Computed values

1. MgHg4STe4 [I-4m2], +1.5% biaxial strain in the (001) plane, other dimensions held: r2SCAN mean distance to the nearest neighbour 2.786 Å, shortest distance from Te to its first shell of neighbours 2.820 Å, longest distance from Te to its first shell of neighbours 2.871 Å
2. YAsTe [P4/nmm], on the lattice of ScAsTe: PBEsol mean distance to the nearest neighbour 2.864 Å, mean distance from the Y site to its 9 nearest neighbours 2.946 Å
3. WPtHg [P4/nmm], on the lattice of WPtAg: PBEsol mean distance to the nearest neighbour 2.702 Å, mean distance from the Hg site to its 12 nearest neighbours 2.894 Å
4. Sc2Ti4C3 [C2/m], on the lattice of Zr4Sc2C3: r2SCAN mean distance to the nearest neighbour 2.214 Å, mean distance from the Ti site to its 3 nearest neighbours 2.175 Å
5. 3R-MoS2, +3.6% shear strain between [1-100] and [0001]: HSE06+D3 mean distance to the nearest neighbour 2.379 Å, shortest distance from S to its first shell of neighbours 2.379 Å, longest distance from S to its first shell of neighbours 2.383 Å
6. Mg7ZnSn4 [P-43m], on the lattice of Mg7ZnGe4: r2SCAN mean distance to the nearest neighbour 2.722 Å, mean distance from the Sn site to its 8 nearest neighbours 2.734 Å
7. RbMg4P2As [P4/mmm], +3.6% uniaxial strain along [100], other dimensions held: HSE06 mean distance to the nearest neighbour 2.741 Å, shortest distance from As to its first shell of neighbours 2.776 Å, longest distance from As to its first shell of neighbours 2.815 Å
8. YCdInO4 [R3m], on the lattice of ScCdInO4: PBEsol mean distance to the nearest neighbour 2.103 Å, mean distance from the Y site to its 5 nearest neighbours 2.094 Å